DFT results

Calculations on a P_S center in AgMg2AlS4 in No. 82 with the study of a defect (r2SCAN, against HSE06's band edges, with one trapped carrier's self-interaction removed) yield a formation energy of the defect with the Fermi level at mid-gap, under growth conditions that favour it of 1.84 eV.

With the study of a defect (r2SCAN, against HSE06's band edges, with one trapped carrier's self-interaction removed), we obtain for P on S's site in Li3Cu3Zn2Al6SeS13 in P2 a formation energy of the defect with the Fermi level at mid-gap, under growth conditions that favour it of 0.18 eV.